DFT results

At the r2SCAN level, wurtzite Al0.67Sc0.33N with Ga on 16.7% of the cation sites ((0001) film at 0% biaxial strain, one quasi-random Al24Sc16Ga8N48 cell, uniform polarization reversal through the layered hexagonal structure) (remark: the same calculation in r2SCAN+rVV10 missed its lab check; real films switch at far lower fields) shows an intrinsic coercive field from max. dE/dP along the path, forward switching of 23.8 MV/cm and an intrinsic coercive field from the maximum slope of the switching path, backward of 23.9 MV/cm. According to r2SCAN, interstitial H near the interface of amorphous SiO2 on amorphous InGaZnO4 (1.0 Å into the amorphous InGaZnO4 from interface 1, bonded to 1 O at charge +1, bonded to 2 Ga at charge -1) (remark: one site in one model; the same calculation in HSE06 missed its lab check) has an effective correlation energy U_eff at charge state 0 of -3.80 eV. According to r2SCAN, the bcc-Mo(110)/fcc-Rh(111) heterostructure (from bottom to top, interface supercell of 9:11 surface cells, strain no more than 2.2%, close-packed rows 5° off those of the crystal before) (remark: this method missed its lab check; an idealized interface; it has moments that may be an artifact) has a work of adhesion between the lower Mo and the upper Rh of 5.11 J m-2. According to LAK + Boltzmann transport with a constant relaxation time, MoPt2Si3 (Pmc21) (r2SCAN structure, axes a < c < b) (remark: the same calculation in r2SCAN missed its lab check on Hall coefficients for a constant mean free path; so anisotropic that a polycrystal's value can lie far from the mean) has a normal Hall coefficient at 295 K (low field along a, negative for n-type conduction) of -6.41 ×10⁻¹⁰ m³/C, an ordinary low-field Hall coefficient R_H for B ∥ b at 295 K (negative for electrons) of 1.56 ×10⁻¹⁰ m³/C, an ordinary Hall coefficient R_0 in the low-field limit (T = 295 K, H ∥ c, negative for electrons) of 1.78 ×10⁻¹⁰ m³/C and an ordinary R_H at 295 K (low-field limit, directional average, negative if electron-like) of -1.02 ×10⁻¹⁰ m³/C. According to r2SCAN-D4//ωB97X-D3(BJ), the gas-phase dissociative electron attachment e⁻ + RuCp(SiH3)(CO) → RuCp(SiH3)⁻ + CO (remark: not checked against measurements; a ground state's spin is unsure) has a minimum energy thermochemically required for the reaction at 0 K of 2.03 eV. At the ωB97M-V/C-PCM//B3LYP-D4 level, the aqueous cleavage of the Ge-Ge bond of GeH2(GeH3)-GeH3 (a cluster model of germanium) by NH3 (3 further explicit waters, etchant at 1 mol/L, direct path with no adduct) (remark: this method missed its lab check; ωB97M-V's barriers for Ge and SiGe are far above those from measured etch rates) shows a Δ‡G at 25 °C (greatest increase from the reactants or any preceding local minimum) of 163.5 kJ/mol and a log10 of the Eyring rate constant per bond (s⁻¹) at 25 °C and 1 M etchant of -15.8. At the r2SCAN-D4//ωB97X-D3(BJ) level, the gas-phase DEA reaction YF3 + e⁻ → YF2 + F⁻ (remark: not checked against measurements) shows a minimum energy thermochemically required for the reaction at 0 K of 3.35 eV. At the DD-RSH-CAM level, interstitial Mg in GeSi3 (P-4m2) (an ordered alloy) shows a nearest-neighbor Mg-Si distance (charge state +1) of 2.53 Å. At the DD-PBE0 on HSE06 geometries level, a complex of B at a substitutional site and Pt at a substitutional site in Si-I (charge 0, spin 1/2, about C3v symmetry, nucleus: Si with 4 Si at 2.35 to 2.40 Å, 3.64 Å from the atom with the most spin, mean of 3 alike) shows an atomic spin population (Voronoi partitioning) of 0.040 electrons. According to r2SCAN, unsaturated Si bond on an Si atom bonded to one Ge, one O and one Si near the interface of HfO2/SiO2 on Si0.75Ge0.25(001) with the in-plane lattice constant of Si (0.6 Å beneath interface 1 in Si0.75Ge0.25, upper (001) Si0.75Ge0.25–SiO2 interface) (remark: one site in one model; the same calculation in HSE06 failed its lab check on Si and SiC) has a thermodynamic charge transition level ε(+1/0) referenced to the Si0.75Ge0.25 valence band maximum of 0.00 eV. At the ωB97M-V//ωB97X-D3(BJ) level, the dissociative attachment process e + TaOF3 → O + TaF3⁻ in the gas phase (remark: not checked against measurements) shows a minimum energy thermochemically required for the reaction at 0 K of 7.08 eV. At the PBE0-D3(BJ)//ωB97X-D3(BJ) level, the gas-phase ion-pair formation e⁻ + Sb(vinyl)2 → Sb(vinyl)⁺ + C2H3⁻ + e⁻ (remark: not checked against measurements) shows a minimum energy thermochemically required for the reaction at 0 K of 10.03 eV. According to r2SCAN, P42/nmc ZrO2 containing 6.25 cation% Y, compensating O vacancies on 1.56% and further uncompensated O vacancies on 3.12% of the O sites (relaxed lattice parameters and positions (zero stress), one Zr30Y2O61 SQS, no configurational averaging) (remark: the same calculation in r2SCAN+rVV10 missed its lab check) has a direction-averaged clamped-strain static permittivity of 43.3, a minimum principal static dielectric constant (clamped, constant strain) of 21.9, an intermediate principal static dielectric constant (strain-clamped) of 50.1 and a greatest principal value of the static relative permittivity tensor at zero strain change of 57.9. According to HSE06 on r2SCAN geometries, an O atom (bonded to 3 In and 1 Zn at 1.97 to 2.35 Å) in amorphous indium gallium zinc oxide with an atomic ratio of In:Ga:Zn = 3:1:2 (pristine structure from quench run 5) (remark: such values missed their lab check; a learned potential made the glass) has a nuclear quadrupole coupling constant C_Q of ¹⁷O of -1.44 MHz. At the PBE0-D3(BJ)//ωB97X-D3(BJ) level, the gas-phase dissociation TeCl(NEtMe) → TeCl + NEtMe (remark: not checked against measurements) shows an energy required to break the bond at T = 0 K of 1.89 eV. At the scalar-relativistic CCSD(T) level, an isolated pair of neutral In and Ba atoms (lowest electronic state found, relative to the separate atoms) (remark: not checked against measurements) shows an interatomic potential energy U(r) at r = 1 Å of 309.4 eV, an interatomic potential energy U(r) at r = 1.1 Å of 201.5 eV, an interatomic potential energy U(r) at r = 1.2 Å of 135.0 eV, an interatomic potential energy U(r) at r = 1.3 Å of 92.74 eV, an interatomic potential energy U(r) at r = 1.4 Å of 64.91 eV and an interatomic potential energy U(r) at r = 1.5 Å of 45.96 eV.